At the DFT (LDA) level, tetragonal (P42/nmc) HfO2 co-doped with 12.5 at.% La and 6.25 at.% W (cation basis) (cell and ions relaxed to zero stress, single Hf26La4W2O64 SQS cell) (remark: not checked against measurements; the tetragonal cell is distorted, and is tetragonal only on average) shows a calculated VBM–CBM gap (counting any defect levels) of 2.86 eV.

At the DFT-r2SCAN level, the V_Zn defect in wurtzite zinc(II) oxide (charge -2, atom: Zn with 4 O at 1.88 to 2.02 Å, 3.2 Å from the defect) shows a net Bader charge on Zn in the ground state of 1.27 e and a change in Zn Bader charge relative to the perfect crystal of 0.00 e.

According to DFT-PBEsol, the Si vacancy defect on the CrB-type ScSi(010) surface terminated by both Sc and Si atoms (unreconstructed surface, lowest-energy termination) (remark: not checked against measurements; uses lower magnetic states in which it wasn't relaxed) has a 300 °C effective formation energy referred to the bulk crystal at stoichiometry of 2.01 eV.

At the unimolecular rate theory on CCSD(T)//PBE0-D3(BJ) level, gaseous Hacac (10 Pa in 100 Pa of N2, Hacac: acetylacetone (enol)) (remark: the same calculation in ωB97M-V missed its lab check on main-group rates; faster routes may be missing) shows a log10 of the upper limit to the total single-step unimolecular decomposition rate in s⁻¹ at 100 °C of -33.3, a log10 of the upper limit to the total single-step unimolecular decomposition rate in s⁻¹ at 200 °C of -22.3, a log10 of the upper limit to the total single-step unimolecular decomposition rate in s⁻¹ at 300 °C of -15.2, a log10 of the upper limit to the total single-step unimolecular decomposition rate in s⁻¹ at 400 °C of -10.1 and a temperature giving an upper bound of 0.01 s⁻¹ on the total first-order rate constant for one-step unimolecular decomposition of 665 °C.

At the B2GP-PLYP-D3(BJ)//ωB97X-D3(BJ) level, the gas-phase ion-pair formation e⁻ + SiMe3(Me-amd) → SiMe2(Me-amd)⁺ + CH3⁻ + e⁻ (Me-amd: N,N'-dimethylacetamidinato) (remark: not checked against measurements) shows an Eth (thermochemical, 0 K) of 7.53 eV.

According to DFT-r2SCAN, Al-terminated C15 Al2Ca(111) with a flat, clean surface (cut leaving the top layer 1.73 Å over a (Ca) layer, smallest surface repeat unit) (remark: not checked against measurements) has a R_inter (fraction of electrons reflected into another band) of 0.29.

At the r2SCAN with HSE06 band edges level, the Ta_i defect in tetragonal zirconium oxide (remark: a lower state may be missing; spin-orbit coupling matters here, and is left out; less sure for a partly filled d or f shell; the host's gap may be too narrow) shows a trap level Et − Ev (+/3+) of 3.61 eV and a trap depth Ec − Et (+/3+) of 2.10 eV.

At the optB88-vdW//rev-vdW-DF2 level, AlF/Rh(211) (simulation cell of 1.07 nm² in the surface plane) (remark: not checked against measurements; lies above a mixture of thinner and denser layers in rev-vdW-DF2) shows an adsorption energy per adsorbate averaged over the adlayer, 3.7 per square nanometre, negative if bound of -3.76 eV, an adsorption energy per adsorbate averaged over the adlayer, 6.6 per square nanometre, negative if bound of -3.81 eV, an adsorption energy per adsorbate averaged over the adlayer, 7.5 per square nanometre, negative if bound of -3.73 eV, an adsorption energy per adsorbate averaged over the adlayer, 9.4 per square nanometre, negative if bound of -3.73 eV, an adsorption energy per adsorbate averaged over the adlayer, 12.2 per square nanometre, negative if bound of -3.56 eV and an adsorption energy per adsorbate averaged over the adlayer, 13.1 per square nanometre, negative if bound of -3.48 eV.